Computed values

r²SCAN+rVV10 predicts that a C atom (in C5HF6O2; bonded to 3 F and C; one of 2 alike) of reacted hexafluoroacetylacetone (enol) (split into C5HF6O2 (on Mg) and H (on O)) on bare (100) face of MgO (adsorbed at an areal density of 0.71/nm²) (remark: other products may be lower) has a shortest C–F bond length of 1.34 Å, a longest C–F bond of 1.36 Å, a d(C–C) of 1.55 Å and a vertical distance above the highest heavy atom of the adsorbate-free surface of 2.9 Å.